Formula  Space group  lab value  Theory  Bulk modulus [GPa]
double perovskite Ca₂CrOsO₆  -  -  r2SCAN  189
ScTiO₃  #148  -  r2SCAN+U  195
Sc₆Rh₈Ir₈Ge₇  #225  -  r2SCAN  205
LiLa3HfTiO9  Pc  -  r2SCAN  122
CuMoO₄  #63  CuMoO4 (α, P-1): bulk modulus 67 GPa (second-order Birch-Murnaghan fit, B' fixed at 4, high-pressure powder XRD)  r2SCAN+U+rVV10  80
Sr3MgTcO6  R-3c  -  r2SCAN  115
Ba₅Bi₂O₂  #123  -  r2SCAN+rVV10  40
Na₆Li₂Co₅MnW₆O₂₈  #8  -  r2SCAN+U  60
Ba₂Ru₃O₈  #12  -  r2SCAN  118
ThMn₃Ga₂  #191  -  r2SCAN  80
VSiSe₃  #148  -  r2SCAN+rVV10  38
Mn₂TiO₅  #9  -  r2SCAN+U  182
Ba₃P₂F₄  #123  -  r2SCAN  49
CdGa₂SnAs₄  #121  -  r2SCAN+rVV10  65
Bi₂Mg₁₀Te₇  #4  -  r2SCAN+rVV10  35
Cu₂Mg₃O₅  #5  -  r2SCAN+U  163
NiAl₃O₄(OH)₄  #2  -  r2SCAN  131
Sc2TiMnRh2  P-3m1  -  PBEsol  157
Nb₈Mn₁₂Be₃Zn  #10  -  PBEsol  240
Na₇VO₆  #134  -  r2SCAN  43
KNiCoSe2  C222  -  r2SCAN  40
NiTeO₄  #113  -  r2SCAN+U  178
La3Cu2O7  Cmcm  -  r2SCAN+U  147
MoReC  #186  -  r2SCAN  355